{"compound": "NiPdMn2Co4O8", "space_group": "#12", "method": "PBE", "formation energy per atom [eV atom⁻¹]": -0.94}
{"compound": "LiVF4", "space_group": "#88", "system": "FM ordering", "method": "PBEsol", "magnetic moment [Bohr magnetons per atom]": 0.33}